Simulation summary

Q: What does MS2 give for Sr2Rh2GeSi in P4mm (-1% biaxial strain in the (001) plane)?
A: The electronic density of states near the Fermi level (within about 0.2 eV) is 0.510 states/eV per atom.

Q: What does PET-MAD-S 1.6 (machine-learned potential) give for tetragonal K$_2$CdSiTe$_4$ in I$\bar{4}$2m, tetragonal (I-42m order with 33% unlike pairs)?
A: The atomic volume is 33 Å^3/atom.

Task: estimate the TASK result for tetragonal CrFe$_2$Ru in I4/mmm, tetragonal (remark: doubtful).
Answer: electronic density of states near the Fermi level (within about 0.2 eV) 0.993 states/eV per atom, mean carrier speed at the Fermi energy 3.194 10⁵ m/s, spin polarisation of the electronic states near the Fermi level -20.23 % and maximum site-projected spin moment 3.245 μ_B

Q: What does TPSS give for orthorhombic VSe$_3$ in Cmcm, orthorhombic (at 1 GPa)?
A: The electronic density of states near the Fermi level (within about 0.2 eV) is 0.405 states/eV per atom.

Task: estimate the GLLB-SC result for rhombohedral Ge$_3$Si$_3$N$_8$ in R3, rhombohedral (+3% uniaxial strain along [0001], other dimensions held) (remark: doubtful).
Answer: m$_h$* (harmonic average over directions) 1.526 mₑ

Q: What does r2SCAN give for tetragonal SnWS$_4$ in P$\bar{4}$m2, tetragonal?
A: The electronic density of states near the Fermi level (within about 0.4 eV) is 0.303 states/eV per atom.

Q: What does TM give for monoclinic Sn$_6$S$_5$ in C2/m, monoclinic (remark: doubtful: it includes the strain energy of another functional's geometry)?
A: The formation energy per atom is -0.4 eV/atom.

Task: estimate the PBEsol result for Fe3Cu4 in R3 (+4.5% biaxial strain in the (10-10) plane).
Answer: atomic volume 12 Å^3/atom